DFT results

With PBEsol, we obtain for a neutral S vacancy (next to 1 Co and 3 Cr) in CuCoCr4S8 in F-43m (28-atom cell, from the pure elements) (remark: doubtful: the cells may be in different spin or electronic states, so their differences needn't come from the stated change) a formation energy E$_f$ of 3.81 eV.

With HSE06, we obtain for Hf5TiN5 in C2/m (remark: doubtful: it includes the strain energy of another functional's geometry) a formation energy from the elements of -1.61 eV/atom.

With TM, we obtain for monoclinic BiSbSeTe$_2$ in P2/m (remark: doubtful: it includes the strain energy of another functional's geometry) an enthalpy of mixing ΔH$_{mix}$ from the R$\bar{3}$m end members Sb$_2$SeTe$_2$ and Bi$_2$SeTe$_2$ of 2.758 meV atom⁻¹.

Calculations on Fe substituting for Si (site 1 of 2) in two-layer pseudowollastonite (CaSiO3) in C2/c (1 in 6) with TM yield a calculated energy gap between occupied and unoccupied states of 1.152 eV.

Calculations on a Vac$_{N}^{0}$ center (site 4 of 4) in orthorhombic ordered Sc$_{0.875}$Al$_{0.125}$N in Pmmm (32-atom cell, μ$_i$ = μ$_i$(pure element)) with HSE06 (remark: doubtful: it includes the strain energy of another functional's geometry) yield a formation energy E$_f$ of 3.62 eV.

Calculations on tetragonal TaCu$_2$Al (110) in P4/mmm (10.1 Å thin film) with LDA (remark: doubtful: it includes the strain energy of another functional's geometry) yield a surface energy σ of 2.11 J/m².

Calculations on monoclinic Ag$_2$Cu$_3$F$_8$ (110) in C2/m (15.3 Å thin film) with r2SCAN (remark: doubtful: the cells may differ in a second way, such as a distortion that only some of them made, so their differences needn't come from the stated change) yield an ionisation energy of 6.54 eV.

With r2SCAN, we obtain for triclinic Ti$_5$Co$_2$ in P$\bar{1}$ a D(E) averaged from about 0.4 eV below to about 0.4 eV above E$_F$ of 0.871 states/eV per atom.

Calculations on tetragonal YCuAs$_2$ (100) in I4/mmm (3.9 Å thin film) with HSE06 (remark: doubtful: it includes the strain energy of another functional's geometry) yield a surface energy σ of 0.98 J/m².

With r2SCAN, we obtain for the (001) surface of Pd4Te in P-421c (8.6 Å film) an average nearest-neighbour interatomic distance of 2.621 Å, a slab thickness d between the centres of the outermost atoms of 6.876 Å and a shortest interatomic distance d$_{min}$ of 2.595 Å.

With HSE06, we obtain for a (110)-cut slab of FeSi (t ≈ 14 Å, outermost Fe atoms replaced with Os) a D(E) averaged from about 0.2 eV below to about 0.2 eV above E$_F$ of 0.175 states/eV per atom.

Calculations on cubic CrIr$_3$ (311) in Pm$\bar{3}$m (6.8 Å thin film) with r2SCAN+rVV10 yield a magnetic moment of 0.55 Bohr magnetons per atom.

With HSE06, we obtain for a Pd$_{Sc}^{0}$ center (8-fold site) in tetragonal Sc$_4$PdGa$_3$ in P4/mmm (32-site supercell) a D(E) averaged from about 0.4 eV below to about 0.4 eV above E$_F$ of 0.424 states/eV per atom.

Calculations on a Pb$_{Ru}$ center (site 2 of 3) in rhombohedral BiRu$_3$O$_6$ in R3 (on 1 of 9 sublattice sites) with PBEsol yield an energy of substitution of -0.14 eV.

With PBEsol, we obtain for monoclinic Cu$_7$Al$_3$ (100) in C2/m (6.4 Å thin film) (remark: doubtful) a D(E) averaged from about 0.2 eV below to about 0.2 eV above E$_F$ of 0.430 states/eV per atom.

Calculations on monoclinic Lu$_2$W$_3$O$_{12}$ in C2/c with LDA (remark: doubtful: it includes the strain energy of another functional's geometry) yield a formation energy from the elements of -2.96 eV/atom.